crystal	space group	method	magnetic moment [μB/atom]
TiSr2GeO6	Fm-3m	r2SCAN meta-GGA	0.00